DFT results

formula & space group & case & functional & remark & lattice thermal conductivity along b at 300 K by the Boltzmann equation in HSE06, with one element's mass changed [W/(m K)] & lattice thermal conductivity along c at 300 K by the Boltzmann equation in HSE06, with one element's mass changed [W/(m K)] \\
\hline
B$_2$CrO$_6$Sc & R-3 & temperature: 300, mass of: Sc, mass: 96.0 & Boltzmann equation in the hybrid HSE06, with Sc's mass set to 96 & without scattering by spins & 18.83 & 14.72 \\